DFT results

Crystal & Case & Method & d(Ni–N_ring) [Å] & Shortest Ni–O$_w$ bond distance [Å] & Largest Ni–O$_w$ bond distance [Å] \\
\hline
[Ni(C$_6$H$_4$N$_3$)(H$_2$O)$_5$]+ in aqueous media & octahedral, triplet, ligand bound by 1 ring N; ligand, in any protonation state: benzotriazole & B3LYP-D4/C-PCM with no outer waters & 2.040 & 2.099 & 2.115 \\
[Ni(CHN$_4$)(H$_2$O)$_5$]+ in aqueous media & octahedral, triplet, ligand bound by 1 ring N; ligand, in any protonation state: tetrazolate & B3LYP-D4/C-PCM with no outer waters & 2.026 & 2.090 & 2.109 \\